Within HSE06 hybrid DFT, SnLiAs (R-3m) is found to have a calculated gap between filled and empty levels of 0.044 eV.
Within HSE06 hybrid DFT, a Re_Li center in antifluorite lithium oxide (substituted fraction x = 1/32) is found to have a calculated gap between filled and empty levels of 1.991 eV, a net spin moment of the cell of 4 μB and a largest spin moment on one atom of 1.897 μB.
Within HSE06 hybrid DFT, a V_Si⁰ center (next to 4 Ge) in Si₄CGe₃ (Pmm2) (32-atom simulation cell) is found to have a calculated gap between filled and empty levels of 0.058 eV.
A P_O center (site 2 of 3) in lead titanate (C2/c) (substituted fraction x = 1/24) was studied in HISS, where its calculated gap between filled and empty levels equals 1.869 eV, its net spin moment of the cell equals 1 μB and its largest spin moment on one atom equals 0.473 μB.
Within GFN1-xTB (tight binding), Pt₅S₄Se₆ (P3m1) is found to have a calculated gap between filled and empty levels of 0.000 eV.
Cd substituting for In (site 1 of 7) in In7P4As3 (R3m) (1 in 21) was studied in HSE06 hybrid DFT, where its calculated gap between filled and empty levels equals 0.000 eV.
titanium dibromide (C2/m) was studied in HSE06+D3(BJ), where its calculated gap between filled and empty levels equals 0.678 eV.
Within sX-LDA, a Ru_Pb center in galena (lead sulfide) (substituted fraction x = 1/16) is found to have a calculated gap between filled and empty levels of 0.275 eV.
Within rev-vdW-DF2, a Ga_Hg center (4-fold site) in mercury sulfide (Pmn2₁) (substituted fraction x = 1/12) is found to have a calculated gap between filled and empty levels of 0.000 eV.
Within HSE06 hybrid DFT, a S_P center (site 2 of 2) in CsP₂H₃O₆ (P-1) (substituted fraction x = 1/4) is found to have a calculated gap between filled and empty levels of 2.419 eV, a net spin moment of the cell of 1 μB and a largest spin moment on one atom of 0.100 μB.
Within HSE06 hybrid DFT, a Ni_V center in scheelite-type yttrium orthovanadate (I4₁/a) (x_Ni = 25%) (remark: doubtful: the cells may be in different spin or electronic states, so their differences needn't come from the stated change) is found to have a calculated gap between filled and empty levels of 0.975 eV.
Within DFT-LDA, a V_Ge⁰ center (site 2 of 2) in Co₂GeSi (R3) (32-atom simulation cell) (remark: doubtful: the moment doesn't fit the electron count, so bands are partly filled on this k-mesh) is found to have a calculated gap between filled and empty levels of 0.000 eV.
A S_Te center in kesterite ZnCu₂GeTe₄ (substituted fraction x = 1/16) was studied in HSE12s, where its calculated gap between filled and empty levels equals 0.653 eV.
Within HSE06 hybrid DFT, a Mo_Mn center in beta-Al₉Mn₃Si (substituted fraction x = 1/6) (remark: doubtful: the moment doesn't fit the electron count, so bands are partly filled on this k-mesh) is found to have a calculated gap between filled and empty levels of 0.000 eV, a net spin moment of the cell of 9.5 μB and a largest spin moment on one atom of 2.645 μB.
A S_O center in FeC₆N₆H₈O₂ (C2/m) (substituted fraction x = 1/4) was studied in HSE06 hybrid DFT, where its calculated gap between filled and empty levels equals 3.120 eV, its net spin moment of the cell equals 8 μB and its largest spin moment on one atom equals 3.644 μB.
Within HSE06 hybrid DFT, a V_Ga⁰ center (site 1 of 4) in AlGa₄In₃Sb₈ (Cm) (48-atom simulation cell) (remark: doubtful: a hybrid seldom loses a moment, so this one has probably kept a false state from its start) is found to have a calculated gap between filled and empty levels of 0.000 eV, a net spin moment of the cell of 0.000 μB and a largest spin moment on one atom of 0.000 μB.
S substituting for As (site 2 of 2) in Hg2Ge2PAs3 (C2) (16.7% S) was studied in HSE06 hybrid DFT, where its calculated gap between filled and empty levels equals 0.000 eV.
An Ag_In center in cadmium indate (I4₁/amd) (substituted fraction x = 1/8) was studied in DFT (PBEsol), where its calculated gap between filled and empty levels equals 0.000 eV.
Within HSE06 hybrid DFT, a Bi_Te center in HgCu₂GeS₃Te (Cm) (substituted fraction x = 1/4) (remark: doubtful: a missing or small moment may come from starting with too little spin, or none) is found to have a calculated gap between filled and empty levels of 0.000 eV.
Within r2SCAN meta-GGA, a Be_Si center in cubic barium disilicide (x_Be = 12.5%) is found to have a calculated gap between filled and empty levels of 0.000 eV.
AlCoMn₂ (F-43m) was studied in vdW-DF (remark: doubtful: the moment doesn't fit the electron count, so bands are partly filled on this k-mesh), where its calculated gap between filled and empty levels equals 0.000 eV.
Be substituting for Cu in stannite Cu2HgGeS4 (I-42m) (1 in 8) was studied in HSE06 hybrid DFT (remark: doubtful: a missing or small moment may come from starting with too little spin, or none), where its calculated gap between filled and empty levels equals 0.000 eV.
A Ga_Al center (site 1 of 4) in Al₄In₂As₃Sb₃ (Cm) (x_Ga = 12.5%) was studied in DFT-LDA, where its calculated gap between filled and empty levels equals 0.111 eV.
Br substituting for W in hexagonal WSi2 (P6222) (1 in 9) was studied in BEEF-vdW, where its calculated gap between filled and empty levels equals 0.000 eV.